DFT results

hexagonal CuCN (#186) by hybrid DFT (HSE06) -> computed bandgap 2.7 eV
hexagonal SrPb2P2 (#194) by hybrid DFT (HSE06) -> computed bandgap 0.6 eV
triclinic Mg4V2O9 (#2), no spin by DFT (r2SCAN) -> computed bandgap 1.5 eV
triclinic CuFe2(AsO4)2(OH)2 (#2) by r2SCAN+U -> computed bandgap 2.0 eV
monoclinic Li4PbO4 (#5) by hybrid DFT (HSE06) -> computed bandgap 3.0 eV
monoclinic CsW2ReSe3 (#11) by DFT (PBE) -> computed bandgap 0.0 eV
CsClO4·H2O (C2) by hybrid DFT (HSE06) -> computed bandgap 7.7 eV
KBi2O3Cl (P6mm) by hybrid DFT (HSE06) -> computed bandgap 4.4 eV